DFT results

Compound & Space group & Case & Functional & Remark & Result & measured \\
\hline
MgSiN2 & P3m1 & S substituting for N (3-fold site), 1 in 18 & PBEsol & doubtful & net spin magnetisation per cell 0.334 μB; maximum site-projected spin moment 0.011 μB & - \\
ordered Sc₀.₅Al₀.₅N & Cm, No. 8 & substitutional Fe impurity at the Al site, in-plane biaxial strain of +1.5%, (101̄0) orientation (pseudocubic {211}), 1-in-9 substitution & PBEsol & - & net spin magnetisation per cell 5 μB; maximum site-projected spin moment 3.573 μB & - \\
cubic AlP(110) & - & film thickness 7.7 Å & PBE & - & theoretical E_gap 1.43 eV & bulk AlP (F-43m): band gap 2.45 eV (300 K, indirect) \\
alpha-MgCl2 & R-3m & - & LDA & - & theoretical E_gap 5.23 eV & band gap 9.2 eV \\
YGe2TaO8 & I-4 & - & PBEsol & - & lattice constant a 4.867 angstrom; c 10.65 angstrom; D_calc 7.147 g cm⁻³; average distance from each atom to its closest neighbor 1.842 angstrom & - \\
sudburyite (PdSb) & P6₃/mmc, No. 194 & (101̄0) facet, film thickness 10.6 Å & MACE-MPA-0 (machine-learned potential) & - & surface energy per unit area 0.57 J m-2 & - \\
BC8 Sn & - & - & PBEsol & - & average DOS within approximately ±0.4 eV of the Fermi level 0.296 states/eV per atom & - \\
ordered PbZr₀.₅Ti₀.₅O₃ & Imm2, No. 44 & - & PBE & - & lattice constant a 5.806 angstrom; lattice parameter b 8.098 angstrom; c 5.917 angstrom & - \\
ordered Hf₀.₇₅Ti₀.₂₅O₂ & I4̄2m, No. 121 & neutral H interstitial, 24-atom supercell, referenced to the pure elements & r2SCAN & doubtful: it includes the strain energy of another functional's geometry & E_f 2.23 eV & - \\
ordered Ta₀.₅Nb₀.₅N(100) & Imm2, No. 44 & film thickness 4.4 Å & PET-OMat-S (machine-learned potential) & - & surface energy per unit area 2.66 J m-2 & - \\
LiFeP(100) & P4/nmm, No. 129 & film thickness 5.5 Å & PBE & doubtful & average DOS within approximately ±0.2 eV of the Fermi level 0.909 states/eV per atom & - \\
Ti₄NbN₅ & C2/m, No. 12 & neutral vacant Ti site (site 1 of 2), 30 atoms/cell & r2SCAN & - & average outward breathing displacement of the defect's nearest neighbours 0.074 angstrom; maximum host-atom displacement 0.152 angstrom & - \\